Computed values

Q: What does r2SCAN+rVV10 give for the reaction O-[C4H12NSi]* + MoCl5 → O-MoCl4* + [C4H12NSi]Cl at a full inhibitor layer of bis(dimethylamino)dimethylsilane (bound by SiMe2(NMe2)2 + H* → SiC4H12N* + C2H7N; 1.7 per nm²) on amorphous HfO₂ film surface with an areal OH density of 6.7/nm² (in-plane cell area 1.19 nm²) (remark: an unconfirmed saddle; one patch of a glass that a learned potential made; other bonds change too)?
A: The reacting Si-Cl distance at the transition state is 2.39 Å, the reacting Mo-O distance at the transition state is 1.74 Å, the reacting Si-O distance at the transition state is 2.10 Å and the reacting Mo-Cl distance at the transition state is 2.54 Å.

Task: estimate the HSE06 on r2SCAN+rVV10 geometries result for ZrO₂ with the monoclinic P21/c structure and dual cation substitution by Y (6.25%) and Nb (6.25%) (fully relaxed Zr₂₈Y₂Nb₂O₆₄ supercell, one special quasi-random structure) (remark: not checked against measurements).
Answer: calculated band gap (counting any defect levels) 4.60 eV

Task: estimate the binary-encounter-Bethe (BEB) theory on Hartree-Fock orbitals with an ωB97M-V threshold result for gaseous WOCl4(PMe3) (name: tetrachlorooxo(trimethylphosphine)tungsten) (remark: not checked against measurements; Hartree-Fock's electronic state may differ from DFT's).
Answer: peak total electron-impact ionization cross section 28.3 Å² and electron energy at the peak of the ionization cross section 75 eV

Q: What does harmonic transition-state theory on r2SCAN+rVV10//rev-vdW-DF2 give for the elementary step Al(CH₃)₃F* + * → Al(CH₃)₃* + F* on W(110) (remark: the same calculation in rev-vdW-DF2 missed its lab check on barriers; a pose with a barely broken bond is lower; only an estimate, as no saddle converged)?
A: The log10 of the forward rate constant in s⁻¹ (200 °C) is 13.0, the log10 of the forward rate constant in s⁻¹ (300 °C) is 13.1 and the log10 of the forward rate constant in s⁻¹ (400 °C) is 13.1.

Q: What does r2SCAN + T-matrix and Boltzmann transport give for Se incorporated on the As sublattice in zinc-blende aluminium arsenide (defect charge +1, carrier-phonon scattering not included) (remark: this method missed its lab check on dopants that give free carriers; the defect's scattering is probably a little low; the change in the bonds probably reaches beyond the atoms calculated)?
A: The threshold defect concentration (lowering the lattice thermal conductivity at 300 K by 10%) is 7.4e+19 cm⁻³.

Q: What does LAK on r2SCAN geometries give for an O atom (bonded to 3 In and 1 Ga at 1.85 to 2.30 Å) in a-In–Ga–Zn–O with cation ratio In:Ga:Zn = 3:1:1 (quenched structure 2, no defects) (remark: such values missed their lab check; a learned potential made the glass)?
A: The quadrupole coupling C_Q of ¹⁷O is 3.01 MHz.

Task: estimate the DFT (r2SCAN) result for the F interstitial neighboring the O interstitial in zinc-blende Si₀.₅Ge₀.₅ (an ordered alloy, charge -1, Cs symmetry, local vibrational mode: the 2nd highest of 7 found about its light atoms) (remark: the defect has a further local mode, which wasn't calculated).
Answer: harmonic wavenumber 564 cm-1, harmonic wavenumber (64-site cell, one k-point) 554 cm-1 and harmonic wavenumber (¹⁸O in place of ¹⁶O at the defect's O) 543 cm-1

Q: What does ωB97M-V//ωB97X-D3(BJ) give for the gas-phase dissociative electron attachment e⁻ + ZnMe(OCH2CF3) → ZnMe + OCH2CF3⁻ (remark: not checked against measurements)?
A: The thermochemical threshold energy at 0 K is 1.53 eV.

Task: estimate the rev-vdW-DF2 result for the band of the free N-H stretch of weakly hydrogen-bonded NH2 bonded to Hf and Si (one mode per cell) at the reacting site before the step N-HfCl3* + NH3 → N-HfCl2(NH2)* + HCl (earlier: HfCl4 binds at N-H and loses Cl as HCl) on β-phase Si₃N₄ (0001) surface with areal densities of 6.0 NH₂/nm² and 6.0 NH/nm² (1.5 nm² per periodic cell) (remark: such values missed their lab check in r2SCAN+rVV10).
Answer: harmonic wavenumber 3364 cm-1

Q: What does DFT (r2SCAN) give for purple plague (AuAl2) (Fm-3m) (remark: not checked against measurements)?
A: The squared Drude plasma energy is 59.7 eV².

Task: estimate the harmonic transition-state theory on optB88-vdW//rev-vdW-DF2 result for the reaction HF* → F* + H* on Si-terminated hexagonal MoSi2(10-11) (remark: the same calculation in rev-vdW-DF2 missed its lab check on barriers).
Answer: log10 of the forward rate constant in s⁻¹ (200 °C) 8.2, log10 of the forward rate constant in s⁻¹ (300 °C) 8.7, log10 of the forward rate constant in s⁻¹ (400 °C) 9.1, log10 of the backward rate constant in s⁻¹ (300 °C, per site at unit coverages) -3.1 and log10 of the reaction probability per collision from the gas (300 °C) -3.0

Q: What does harmonic transition-state theory on optB88-vdW//rev-vdW-DF2 give for the reaction HCO* → CH* + O* on Ni/Si-terminated NiSi(010) (axes b < a < c) (remark: the same calculation in rev-vdW-DF2 missed its lab check on barriers)?
A: The log10 of the forward rate constant in s⁻¹ (200 °C) is 3.4, the log10 of the forward rate constant in s⁻¹ (300 °C) is 5.2, the log10 of the forward rate constant in s⁻¹ (400 °C) is 6.4 and the log10 of the backward rate constant in s⁻¹ (300 °C, per site at unit coverages) is -5.5.